Calculated properties

| crystal | space group | method | L* (CIELAB colour) | a* | CIE 1976 b* coordinate | C* (CIELAB color) |
|---|---|---|---|---|---|---|
| CuPt2Pd6 | No. 12 | r²SCAN | 88 | 0.00 | 6 | 6 |
| SrAl | P63/mmc | r²SCAN+rVV10 | 77 | 5 | 8 | 9 |
| Zn3Hf3C | No. 227 | r²SCAN | 76 | 2 | 4 | 4 |
| Mn5As | Cmmm | r²SCAN | 75 | 4 | 1 | 4 |
| CaIrInGa | C2/m | r²SCAN | 75 | 0.00 | 2 | 2 |
| PdRu2Sc8 | No. 44 | r²SCAN | 76 | 0.00 | 1 | 1 |
| Be3Pt4Nb | No. 123 | r²SCAN | 79 | 1 | 4 | 4 |
| YbAuSi | Imm2 | r²SCAN | 72 | -2 | 1 | 2 |
| HgRhPu | No. 63 | r²SCAN | 79 | -2 | 5 | 6 |
| AlGaZnTa | No. 119 | r²SCAN | 71 | 3 | -5 | 6 |
| InZn2AuLa | No. 119 | r²SCAN | 79 | -7 | 15 | 17 |
| AgInGa4 | C2/m | r²SCAN | 93 | 0.00 | 0.00 | 0.00 |